Computed values

compound & space group & theory & result \\
\hline
Ni$_2$GaTe$_3$ & P$\bar{3}$m1, trigonal & r2SCAN+rVV10 & absorptive part of the interband relative permittivity at 3 eV 12; absorptive part of the interband relative permittivity at 5 eV 6.6 \\
CaMg$_5$In$_6$ & Immm, orthorhombic & DFT-r2SCAN & absorptive part of the interband relative permittivity at 3 eV 8.6; absorptive part of the interband relative permittivity at 5 eV 2.0 \\
Mg$_2$IrCu & P4/mmm, tetragonal & DFT-r2SCAN & absorptive part of the interband relative permittivity at 3 eV 11; absorptive part of the interband relative permittivity at 5 eV 4.5 \\
Y$_2$Rh$_3$IrGe$_4$ & P$\bar{4}$m2, tetragonal & DFT-r2SCAN & absorptive part of the interband relative permittivity at 0.5 eV 43; absorptive part of the interband relative permittivity at 0.75 eV 37; absorptive part of the interband relative permittivity at 1 eV 27; absorptive part of the interband relative permittivity at 1.25 eV 22; absorptive part of the interband relative permittivity at 1.5 eV 18; absorptive part of the interband relative permittivity at 2 eV 16 \\
TaNiP & Pnma, orthorhombic & DFT-r2SCAN & absorptive part of the interband relative permittivity at 3 eV 17; absorptive part of the interband relative permittivity at 5 eV 11 \\
Cs$_2$AlU$_3$O$_{12}$ & R$\bar{3}$m, rhombohedral & DFT-r2SCAN & absorptive part of the interband relative permittivity at 0.5 eV 2.5; absorptive part of the interband relative permittivity at 0.75 eV 2.0; absorptive part of the interband relative permittivity at 1 eV 0.90; absorptive part of the interband relative permittivity at 1.25 eV 0.93; absorptive part of the interband relative permittivity at 1.5 eV 0.84; absorptive part of the interband relative permittivity at 2 eV 0.33 \\
La$_3$Ag$_2$In & P4/mmm, tetragonal & DFT-r2SCAN & absorptive part of the interband relative permittivity at 0.5 eV 51; absorptive part of the interband relative permittivity at 0.75 eV 35; absorptive part of the interband relative permittivity at 1 eV 33; absorptive part of the interband relative permittivity at 1.25 eV 30; absorptive part of the interband relative permittivity at 1.5 eV 23; absorptive part of the interband relative permittivity at 2 eV 15 \\
Y2NiIn2Sn4 & Cmmm & DFT-r2SCAN & absorptive part of the interband relative permittivity at 0.5 eV 66; absorptive part of the interband relative permittivity at 0.75 eV 43; absorptive part of the interband relative permittivity at 1 eV 30; absorptive part of the interband relative permittivity at 1.25 eV 30; absorptive part of the interband relative permittivity at 1.5 eV 23; absorptive part of the interband relative permittivity at 2 eV 20 \\
Pd12GeBi3 & P4/mmm & DFT-r2SCAN & absorptive part of the interband relative permittivity at 3 eV 12; absorptive part of the interband relative permittivity at 5 eV 7.4 \\
Ba$_3$Bi$_2$MgO$_9$ & P$\bar{3}$m1, trigonal & DFT-r2SCAN & absorptive part of the interband relative permittivity at 3 eV 1.5; absorptive part of the interband relative permittivity at 5 eV 1.7 \\
BaAgAl$_2$Sn & I4mm, tetragonal & DFT-r2SCAN & absorptive part of the interband relative permittivity at 0.5 eV 31; absorptive part of the interband relative permittivity at 0.75 eV 23; absorptive part of the interband relative permittivity at 1 eV 10; absorptive part of the interband relative permittivity at 1.25 eV 14; absorptive part of the interband relative permittivity at 1.5 eV 16; absorptive part of the interband relative permittivity at 2 eV 29 \\
CaNi$_2$SiP & I4mm, tetragonal & DFT-r2SCAN & absorptive part of the interband relative permittivity at 0.5 eV 53; absorptive part of the interband relative permittivity at 0.75 eV 38; absorptive part of the interband relative permittivity at 1 eV 20; absorptive part of the interband relative permittivity at 1.25 eV 16; absorptive part of the interband relative permittivity at 1.5 eV 13; absorptive part of the interband relative permittivity at 2 eV 7.7 \\